{"compound": "Mg2SnSiAs4", "space_group": "I-4", "system": "Sn vacancy", "method": "HSE06", "remark": "further charges may be stable", "(−3/−4) level relative to the valence band maximum [eV]": 1.88, "(−3/−4) level's depth below the conduction band minimum [eV]": 0.01}